crystal  system  functional  remark  result
ZnO  gold-for-zinc substitution, off-centre Au configuration, q = -1, n_def = 1 × 10^20 cm^-3, phonon–electron scattering omitted, directional avg.  r2SCAN + T-matrix and Boltzmann transport  this method missed its lab check on dopants that give free carriers; the defect's scattering is probably a little low  suppression of the phonon thermal conductivity at 300 K 52 %; increase in thermal resistivity at 300 K 22 m K/kW
otherwise H-passivated Si(001)-(2×1) surface  band of the bend of SiH bonded to Cl and two Si (the lower in wavenumber of 2 such; one mode per cell) at the reacting site before the step Cl* + H* → HCl(g) (with one atom from each of two neighbouring top atoms that aren't dimerised (SiH-Cl and GeH-H); each site atom also has an outer H), computational cell 2.4 nm² in area  DFT (PBEsol)  not checked against measurements  infrared intensity per cell for polarization perpendicular to the surface 0.0 km/mol
low-density amorphous structure of InGaZnO4 at 5.53 grams per cubic centimetre  In atom (bonded to 5 O; 3.40 Å from the defect) at an O vacancy holding one H (charge +1; as H on metal; the missing O was bonded to 3 In and 1 Ga; nearest metals Ga at 1.9 Å, In at 2.3 Å, In at 2.4 Å, In at 2.5 Å and In at 3.0 Å)  r2SCAN meta-GGA  such values missed their lab check, which had only other elements; a learned potential made the glass  ¹¹⁵In NQCC (C_Q) -282 MHz; η_Q 0.89
gas-phase reaction AlH2(OSiMe3) → AlH2 + OSiMe3  -  CCSD(T)//PBE0-D3(BJ)  not checked against measurements  bond dissociation energy at 298 K (as an enthalpy) 570.7 kJ mol⁻¹
SiO2(101) (α-cristobalite, single SiOH: 4.9 nm⁻²)  N atom (in C6H16MoN3; bonded to 2 C and Mo) of the adsorbed product of the step O-Mo(NtBu)2(NMe2)* → O-Mo(NtBu)(NMe2)(NH)* + Me2C=CH2 (earlier: Mo(NtBu)2(NMe2)2 binds at O-H and loses NMe2 as HNMe2), adsorbed at an areal density of 0.61/nm²  PBEsol ΔSCF on r2SCAN+rVV10 geometries  not checked against measurements; the product may have lower forms  core-level N 1s binding-energy shift (relative to N bonded to 2 C and Mo in gaseous Mo(NtBu)2(NMe2)2) 1.04 eV
decomposition of CHNH2* to NH2* + CH* on the Si-terminated (10-11) facet of hexagonal-phase MoSi2  -  harmonic transition-state theory on rev-vdW-DF2  this method missed its lab check on barriers  log10 of the forward rate coefficient in s⁻¹ at 200 °C 6.6; log10 of the forward rate coefficient in s⁻¹ at 300 °C 7.8; log10 of the forward rate coefficient in s⁻¹ at 400 °C 8.6; log10(k_rev/s⁻¹) at 300 °C, per site at unit coverages -2.7
model Ru native oxide: disordered RuO2 overlayer on Ru(0001), 3.8 OH per nm²  aniline adsorbed, 1.57 nm² supercell, gas pressure 10 Pa  transition-state theory on rev-vdW-DF2//r2SCAN+rVV10  not checked against measurements; its electronic state is in doubt; one patch of a glass that a learned potential made  common logarithm of the fraction of sites occupied by the intact molecule at equilibrium at 250 °C, disregarding reactions -0.7
gas-phase reaction Al(CH3CH(CH2)CH3)3 → Al(CH3CH(CH2)CH3)2(CH3) + CH3CHCH2  -  optB88-vdW//PBE0-D3(BJ)  the same calculation in ωB97M-V missed its lab check on main-group barriers  activation enthalpy of an individual reaction step at 298 K 129.1 kJ mol⁻¹
the reaction CH2CH* → CH2* + CH* on N-terminated ε-TaN(10-11)  -  RPBE//rev-vdW-DF2  -  energy barrier for the surface reaction from the adsorbed initial state 0.91 eV
amorphous Al2O3 with 7.2 OH groups/nm²  Al atom (in C2H6Al; bonded to 2 C, and to 2 O of the surface) of reacted AlMe3 (split into C2H6Al (on O) and CH3 (on Al)), adsorbed at an areal density of 0.90/nm²  r2SCAN ΔSCF on r2SCAN+rVV10 geometries  its lab check passed, but had no case like this; one small patch, and a learned potential made the glass; the surface is metastable, as it has a lower form; its calibration, in a metal, may not carry over; other products may be lower  Al 2p3/2 BE (vs. E_vac of the adsorbate-free surface, one-point calibration to experiment) 78.35 eV
Al(CH3)2ClF(ads) → Al(CH3)ClF(ads) + CH3(ads) on Al3Ti(110) with Al termination  -  harmonic transition-state theory on RPBE//rev-vdW-DF2  -  log10 of the forward rate coefficient in s⁻¹ at 200 °C -0.5; log10 of the forward rate coefficient in s⁻¹ at 300 °C 1.6; log10 of the forward rate coefficient in s⁻¹ at 400 °C 3.0; log10(k_rev/s⁻¹) at 300 °C, per site at unit coverages 1.7
splitting of chemisorbed Mo(OH) into a molybdenum adatom and adsorbed OH on Mo(321)  -  rev-vdW-DF2  -  d_TS(Mo-O), breaking bond 2.36 Å; imaginary frequency of the transition state (magnitude, rigid slab) 150 cm-1; net Bader charge of the adsorbate at the transition state -0.53 e; ZPE correction to E_a,fwd -0.03 eV